wurtzite GaN, F_i–Li_Ga center, total magnetic moment 0 μB for q = +1 and 1 μB for q = 0 by HSE (remark: the same atoms are lower as another defect; the spin is unsure; may be a broken-symmetry spin state; the carrier's state changes on the way, so the curve is extrapolated; the carrier changes its orbital on the way; from an extrapolated curve; such barriers missed their lab check, and real ones can be far lower) => classical electron capture barrier at charge +1 from the configuration coordinate diagram 1.63 eV, Marcus barrier for conduction-band electron capture by the +1 charge state 1.43 eV
H_i point defect near the interface of a-HfO2 on a-SiO2, 3.4 Å inside a-SiO2 from interface 1, coordinated by 1 O (q = +1) or 1 Si (q = -1) by HISS (remark: one site in one model; a metastable level in HSE06; the same calculation in HSE06 missed its lab check) => (+1/0) charge transition level above the VBM of amorphous HfO2 5.89 eV, (0/-1) charge transition level above the VBM of amorphous HfO2 2.64 eV
initially bare TiN(100), after adsorbing 16.8 S per nm², 0.71 nm² cell by r2SCAN+rVV10 (remark: a rebuilt layer, which a real surface needn't reach; from a provisional projection; the slab may be too thin) => average S–Ti ICOHP of added S bonded to 4 Ti -2.53 eV, mean ICOBI per S–Ti bond, added S with 4 Ti neighbors 0.48
aqueous-phase hydrolysis of the Si-O linkage by water in the Si(GeH3)3-OH cluster representing SiGe, associative mechanism, in pure water, 3 extra water molecules treated explicitly by ωB97M-V/SMD//B3LYP-D4 (remark: this method missed its lab check; in ωB97M-V/SMD it lies below a neighboring minimum, so is no barrier from that side) => ΔG_TS2 (Si-O breaking + H transfer, T = 25 °C, relative to the free reactants) 81.0 kJ/mol